First-principles data

[r2SCAN+SOC] WSTe in No. 10: DOS within ~0.2 eV of E_F = 0.320 states/eV per atom
[GGA-PBEsol] Sc3Co4Zn in No. 166: DOS within ~0.2 eV of E_F = 0.511 states/eV per atom
[OFR2] ThBi in No. 166, +2% strain applied along the [0001] axis: DOS within ~0.2 eV of E_F = 1.019 states/eV per atom, Fermi-surface average of v_F = 5.738 10⁵ m/s
[r2SCAN+SOC] Y2CuZn4Ga3 in No. 115, biaxially strained by -1% in the (100) plane (remark: doubtful): DOS within ~0.2 eV of E_F = 0.305 states/eV per atom
[HSE06] rock-salt NbC in Fm-3m: DOS within ~0.2 eV of E_F = 0.285 states/eV per atom, Fermi-surface average of v_F = 10.40 10⁵ m/s
[SOGGA] MoIrNi in No. 11, (001) biaxial strain, ε_∥ = -1.5%, ε_⊥ = 0: DOS within ~0.2 eV of E_F = 0.735 states/eV per atom
[r2SCAN+rVV10+SOC] PtCoO2 in R-3m, +3.38% shear strain between [1-100] and [0001]: DOS within ~0.2 eV of E_F = 0.114 states/eV per atom
[HSE06] Y3Fe2Au in P4/mmm, on the lattice of Y3Ru2Au: DOS within ~0.2 eV of E_F = 0.518 states/eV per atom, spin polarization near E_F = -1.15 %, maximum local spin moment = 3.244 Bohr magnetons
[r2SCAN-L] A15 Ti3Ir in No. 223, +2.25% strain along the [110] axis, no transverse cell relaxation (remark: doubtful: the cells may differ in a second way, such as a distortion that only some of them made, so their differences needn't come from the stated change): DOS within ~0.2 eV of E_F = 1.355 states/eV per atom
[r²SCAN] Mg4RuAg3 in No. 123: DOS within ~0.2 eV of E_F = 0.536 states/eV per atom
[r²SCAN] GaAl3PSb3 in No. 160: DOS within ~0.2 eV of E_F = 0.030 states/eV per atom
[HISS] Hf2Nb3Te4 in No. 8, under +1.2% shear between [001] and [010]: DOS within ~0.2 eV of E_F = 0.297 states/eV per atom
[BEEF-vdW] LaNi5 in P6/mmm, on the lattice of PuNi5: DOS within ~0.2 eV of E_F = 0.926 states/eV per atom, spin polarization near E_F = -36.59 %, maximum local spin moment = 0.340 Bohr magnetons
[r2SCAN+SOC] Ca5PdAg4 in No. 123, +1% strain applied along the [100] axis: DOS within ~0.2 eV of E_F = 0.574 states/eV per atom, E(ε) − E(0) = 0.383 meV/atom, uniaxial stress (tension positive) = 0.390 GPa
[r²SCAN] rock salt gallium(II) telluride in No. 225, -0.75% strain applied along the [001] axis: DOS within ~0.2 eV of E_F = 0.393 states/eV per atom, Fermi-surface average of v_F = 11.42 10⁵ m/s, E(ε) − E(0) = 0.153 meV/atom, uniaxial stress (tension positive) = -0.457 GPa
[LDA] BaPd2Ga in No. 166, biaxially strained by -1% in the (0001) plane: DOS within ~0.2 eV of E_F = 0.465 states/eV per atom, Fermi-surface average of v_F = 5.198 10⁵ m/s